r²SCAN+rVV10 run on silver magnesium gallium telluride (Ag2MgGaTe4) (space group I-4) finished: electrons per atom (filled shells, Ag 4d) = 9.8, band centre from the Fermi level (filled shells, Ag 4d) = -3.80 eV, electrons per atom (filled shells, Ga 4s) = 1.1, band centre from the Fermi level (filled shells, Ga 4s) = -7.02 eV, electrons per atom (filled shells, Ga 4p) = 1.9, electrons per atom (filled shells, Te 5s) = 1.8
DFT (r2SCAN) run on elemental gallium (space group P-1) finished: interband ε2 (3 eV) = 9.7, interband ε2 (5 eV) = 1.8
DFT (r2SCAN) run on La2ScPt3Sn4 (space group P-4m2) finished: volume = 23.6 Å³/atom
DFT (r2SCAN) run on Ti-Nb-Pt compound Ti5Nb2Pt (space group I4/mmm) finished: field gradient Vzz (Nb) = 6.39 ×10²¹ V/m², field gradient's asymmetry (Nb) = 0.05, quadrupole coupling size (Nb) = 49.5 MHz, highest NQR line (Nb) = 8.24 MHz